Calculated properties

Task: estimate the r2SCAN result for an O atom (bonded to 1 In, 1 Ga and 1 Zn; 3.69 Å from the defect) at interstitial H (charge -1; as a hydroxyl; nearest metals Zn at 2.4 Å, Ga at 2.4 Å, Zn at 2.5 Å, In at 2.7 Å and In at 2.8 Å) in amorphous InGaZnO4 (remark: such values missed their lab check; a learned potential made the glass; metals trap two of the electrons, and in HSE06 such forms are almost never as stable as charge +1).
Answer: ¹⁷O quadrupole coupling constant (C_Q) 4.92 MHz and ηQ 0.62

Task: estimate the r2SCAN+rVV10 result for the reaction Si-O + HBr → Si-Br + H-O of one molecule with one Si-O bond in SiO2 in the amorphous state (at the TS for cleavage of one typical Si–O bond (length 1.61 Å, Si–O–Si angle 158°, Si center bound to 4 O, departing O to 2 Si)) (remark: a learned potential made the glass).
Answer: Si–O distance for the scissile bond (attacked to departing atom) 1.97 angstrom, d(Si–Br) between the attacked atom and the Br from the molecule 2.40 angstrom, distance of the transferred hydrogen atom from the molecule's bromine atom 2.19 angstrom and O···H distance (leaving atom to transferred atom) 0.99 angstrom

Q: What does r2SCAN+rVV10 give for the reaction PH3(g) → PH2* + H* (dissociative adsorption) at the two atoms of one dimer (bare Si and bare Si) on clean Si(001)-2×1 at an in-plane strain of −1.5% (2.29 nm² surface cell)?
A: The TS distance between the P and Si atoms that become bonded is 2.28 angstrom, the TS distance between the H and Si atoms that become bonded is 2.03 angstrom, the R(P-H) in the transition-state geometry, bond broken is 1.58 angstrom and the lower bound on the magnitude of the imaginary frequency at the transition state is 926 1/cm.

Q: What does ωB97M-V/SMD//B3LYP-D4 with no outer waters give for [TiO(C2O4)(OH)2]²⁻ + C2H2O4 ⇌ [Ti(C2O4)2(OH)2]²⁻ + H2O in water (ligand, in any protonation state: oxalate) (remark: not checked against measurements, and ωB97M-V/SMD's mean absolute error on binding constants is 8.1 log units)?
A: The log10 equilibrium constant (25 °C) is 17.5 and the ΔrG° at 25 °C is -99.8 kJ mol⁻¹.